Computed values

Task: estimate the HSEsol result for the In_Sc defect (6-fold site) in rhombohedral Sc₇Cl₁₂ in R-3, rhombohedral (sublattice concentration 1/14).
Answer: mean density of states in a window of roughly ±0.4 eV centred on EF 0.243 states/eV per atom